1. [NiF3(H2O)3]- (solvent: water), octahedral structure, 2S + 1 = 3: ωB97M-V/SMD//B3LYP-D4 with no outer waters lowest Wiberg index of any nickel–fluorine bond 0.19, max Wiberg BO for Ni–F bonds 0.20, WBI_min(Ni–OH2) 0.12, highest Wiberg bond index (WBI) between Ni and a coordinated water molecule 0.13